r²SCAN run on amorphous InGaZnO4 (cooled at 3 K/ps), In atom (bonded to 6 O; 2.77 Å from the defect) at interstitial H (charge -1; as a hydroxyl; nearest metals Zn at 2.2 Å, In at 2.6 Å, Ga at 2.6 Å, In at 2.7 Å and In at 2.8 Å) (remark: not checked against measurements; a learned potential made the glass; metals trap two of the electrons, and in HSE06 such forms are almost never as stable as charge +1; includes a lasting rearrangement of the glass; without the cell's charged background, about 0.2 eV higher per unit of positive charge; with the core hole its sign may differ) finished: In 1s BE shift (initial state only) vs. mean In BE of the defect-free film = -0.33 eV, In 1s binding energy shift in the initial-state approximation, relative to the same atom without the defect = 0.29 eV